When hexagonal CaAl2P2 [P6_3/mmc] is calculated with r2SCAN+rVV10, the net magnetization is 0.00 μB/atom.
When orthorhombic AlSiP3 [Pnma] is calculated with r2SCANh, the net magnetization is 0.00 μB/atom.
We ran DFT-r2SCAN on monoclinic Li2MnSnO4 [Pc] and found that its net magnetization is 0.00 μB/atom.
We ran DFT-r2SCAN on monoclinic InGaTe3 [Cc] and found that its net magnetization is 0.00 μB/atom.
When Ca3Al2O6 [R-3] is calculated with DFT-r2SCAN, the net magnetization is 0.00 μB/atom.
When LaGaTe2 [R-3m] is calculated with r2SCANh, the net magnetization is 0.00 μB/atom.
We ran DFT-r2SCAN on orthorhombic Na3Sr3Zn [Imm2] and found that its net magnetization is 0.00 μB/atom.
When monoclinic Y3Pt4Ge6 [P2_1/m] is calculated with DFT-r2SCAN, the net magnetization is 0.00 μB/atom.
When Mg4CdTe5 [I-4] is calculated with DFT-HSE06, the net magnetization is 0.00 μB/atom.
When K3SbS4 [I-43m] is calculated with r2SCAN+rVV10, the net magnetization is 0.00 μB/atom.
We ran HSEsol on monoclinic AgZnGaTe3 [Cm] and found that its net magnetization is 0.00 μB/atom.
When orthorhombic Sr2Ag5Cd5 [Pmmm] is calculated with DFT-r2SCAN, the net magnetization is 0.00 μB/atom.
When BaRu2O6 [P-31m] is calculated with DFT-r2SCAN, the net magnetization is 0.00 μB/atom.
When ZrSiPo [P4/nmm] is calculated with DFT-r2SCAN, the net magnetization is 0.00 μB/atom.
We ran r2SCAN+rVV10 on tetragonal ordered Hg0.5Zn0.5Se [I-42d] and found that its net magnetization is 0.00 μB/atom.
We ran DFT-r2SCAN on tetragonal ZrMoP [P4/nmm] and found that its net magnetization is 0.00 μB/atom.
When monoclinic BeSiAsP [Cc] is calculated with DFT-r2SCAN, the net magnetization is 0.00 μB/atom.
We ran DFT-r2SCAN on tetragonal CaAg2Au4 [I4/mmm] and found that its net magnetization is 0.00 μB/atom.
We ran r2SCANh on cubic La3Ga5O12 [Ia-3d] and found that its net magnetization is 0.00 μB/atom.
We ran DFT-r2SCAN on tetragonal LaSc4Cu5 [P4/mmm] and found that its net magnetization is 0.00 μB/atom.
When orthorhombic La5Ni6 [Cmmm] is calculated with DFT-r2SCAN, the net magnetization is 0.00 μB/atom.
When MgHf3N [Cmcm] is calculated with DFT-r2SCAN, the net magnetization is 0.00 μB/atom.
When rhombohedral SrGa2P2 [R-3m] is calculated with DFT-HSE06, the net magnetization is 0.00 μB/atom.
We ran r2SCAN+rVV10 on B2 LaZn and found that its net magnetization is 0.00 μB/atom.